Simulation summary

| formula | symmetry | system | theory | remark | spin-up residual resistivity (spin parallel to the initial moments) [uOhm cm] | residual electrical resistivity of the down-spin subband alone (initial moments taken as spin up) [uOhm cm] |
|---|---|---|---|---|---|---|
| Co | P6₃/mmc | silicon atoms randomly occupying cobalt lattice sites, 12.0 for every 100 sites of the host lattice, starting from ferromagnetic order, stationary atoms, mean over transport directions | r²SCAN + Kubo-Greenwood on PBEsol geometries | not checked against measurements; this functional tends to overestimate metals' moments | 68 | 280 |